First-principles data

We ran r²SCAN on a Ti atom occupying a Zn lattice site in zincblende ZnS [F-43m] (net magnetization 0 μB (q = +2), 1 μB (q = +1)) (remark: such values missed their lab check) and found that its emission width at 0 K (electron capture at charge +2) is 0.27 eV. When the S_O defect near the amorphous HfO2/1L WS2 interface (3.0 Å deep in the a-HfO2 layer measured from interface 1, bonded to 3 Hf) is calculated with HSE06+D3(BJ) (remark: one site in one model), the net spin moment (charge state +4) is 0.00 μB, the length of the S atom's shortest bond, to O (charge state +4) is 1.560 Å and the intrinsic atomic orbital (IAO) charge of the S atom (charge state +4) is 0.93 e. When trisilylamine adsorbed on Si(110), with one H on each top Si atom (intact molecule, surface coverage 0.80 nm^-2) is calculated with r²SCAN+rVV10, the shortest nonbonded distance from adsorbate Si to surface H is 2.99 Å. When the etch step CF3I(g) → CF3 (on 1 Ga) + I (on 1 Ga), where the CF3 is held only through its F, with no bond from its C to the surface (CF3I breaking its C-I bond) on bare GaN(10-10) (0.99 nm² cell) is calculated with HSE06-D3(BJ)//r²SCAN+rVV10 (remark: not checked against measurements; a far lower form of the product probably exists), the reaction energy (from the separated reactants to the product) is 0.20 eV.